DFT results

formula & symmetry & theory & mixing energy relative to Na$_{2}$MgCl$_{2}$Br$_{2}$ and Na$_{2}$ZnCl$_{2}$Br$_{2}$ in the Cmmm structure [meV atom⁻¹] \\
\hline
Na$_{4}$MgZnCl$_{4}$Br$_{4}$ & Immm & DFT (PBEsol) & 0.690 \\